calcium palladium phosphide (Ca3PdP2) in Pnma, No. 62 by r2SCAN -> mean Bader charge (Ca) 1.39 e, mean Bader charge (Pd) -0.77 e, mean Bader charge (P) -1.71 e
Pd3Ge2 in Cmcm by r2SCAN -> mean Bader charge (Pd) -0.28 e, mean Bader charge (Ge) 0.42 e